When XeF2 (space group I4/mmm) is calculated with r2SCAN+D3(BJ), the lowest optical phonon at the zone centre (negative if imaginary) is 116.7 cm⁻¹.
When GaFeInF6 (space group C2) (spins parallel) is calculated with WC, the volume is 16.0 Å³ per atom.
We ran MS1 on In2Cu2Sn3 (space group I4/mmm) (remark: doubtful: it includes the strain energy of another functional's geometry) and found that its formation energy is 0.10 eV per atom.
We ran DFT (PBEsol) on HfSi5N8 (space group I-4) (+1% biaxial strain in the (001) plane) and found that its energy relative to the unstrained cell is 1.620 meV/atom and its mean in-plane stress, positive in tension is 2.694 GPa.